First-principles data

## monoclinic HfO2 (space group P21/c), Ba on Hf's site next to Si on Hf's site, in its lowest form at each charge
r²SCAN results
remark: not checked against measurements
relaxation volume in charge state -2 with the Fermi level at the valence band maximum: 12.6 Å^3
relaxation volume for q = -2, E<sub>F</sub> at the CBM: 10.9 Å^3
∂E^f/∂ε<sub>biax</sub>, (001) plane, tensile ε > 0, q = -2, E<sub>F</sub> = VBM: -201 meV/%
formation energy strain slope, uniaxial tension ∥ [100], q = -2, E<sub>F</sub> − E<sub>VBM</sub> = 0: -165 meV/%

## alpha-Al<sub>2</sub>O<sub>3</sub> (space group R-3c), Hf atom occupying an Al lattice site neighboring a Mg atom occupying an Al lattice site, ground-state configuration in each charge state
DD-r²SCAN results
remark: not checked against measurements
relaxation volume in charge state -1 with the Fermi level at the valence band maximum: 16.1 Å^3
relaxation volume for q = -1, E<sub>F</sub> at the CBM: 8.0 Å^3

## 4H-SiC (space group P63mc), Ga on Si's site next to Si on C's site, in its lowest form at each charge
HSE06 results
remark: the pair may not be bound; not checked against measurements
relaxation volume in charge state -1 with the Fermi level at the valence band maximum: 19.3 Å^3
relaxation volume for q = -1, E<sub>F</sub> at the CBM: 19.0 Å^3
∂E^f/∂ε<sub>biax</sub>, (001) plane, tensile ε > 0, q = -1, E<sub>F</sub> = VBM: -463 meV/%
strain sensitivity of the defect formation energy under [100] uniaxial tensile stress, signed minimum over orientations (q = -1, Fermi level at VBM): -197 meV/%
maximum strain derivative of the defect formation energy over orientations, uniaxial tension along [100], charge state -1, Fermi level at the VBM: -176 meV/%

## wurtzite GaN (space group P63mc), Zn on Ga's site next to interstitial Li, in its lowest form at each charge
HSE06 results
remark: not checked against measurements
relaxation volume of the defect with charge 0: 5.7 Å^3
strain derivative of the formation energy in charge state 0 under tensile biaxial strain in the (001) plane: -116 meV/%
rate of change of the formation energy with uniaxial-stress tensile strain along [100], q = 0, lowest value over orientations: -42 meV/%
maximum ∂E<sub>form</sub>/∂ε over orientations, uniaxial tension along [100] with lateral relaxation, charge state 0: -34 meV/%

## Si, substitutional Se dopant neighboring a substitutional Sn dopant, ground-state configuration in each charge state
r²SCAN results
relaxation volume in charge state +1 with the Fermi level at the valence band maximum: 16.6 Å^3
relaxation volume for q = +1, E<sub>F</sub> at the CBM: 13.8 Å^3
∂E^f/∂ε<sub>biax</sub>, (001) plane, tensile ε > 0, q = +1, E<sub>F</sub> = VBM: -127 meV/%
strain sensitivity of the defect formation energy under [110] uniaxial tensile stress, signed minimum over orientations (q = +1, Fermi level at VBM): -72 meV/%
maximum strain derivative of the defect formation energy over orientations, uniaxial tension along [110], charge state +1, Fermi level at the VBM: -47 meV/%

## GaAs, Cu atom occupying a Ga lattice site neighboring a S atom occupying an As lattice site, ground-state configuration in each charge state
r²SCAN results
relaxation volume in charge state -1 with the Fermi level at the valence band maximum: -10.6 Å^3
relaxation volume for q = -1, E<sub>F</sub> at the CBM: -28.3 Å^3
∂E^f/∂ε<sub>biax</sub>, (001) plane, tensile ε > 0, q = -1, E<sub>F</sub> = VBM: 55 meV/%
strain sensitivity of the defect formation energy under [110] uniaxial tensile stress, signed minimum over orientations (q = -1, Fermi level at VBM): 26 meV/%
maximum strain derivative of the defect formation energy over orientations, uniaxial tension along [110], charge state -1, Fermi level at the VBM: 28 meV/%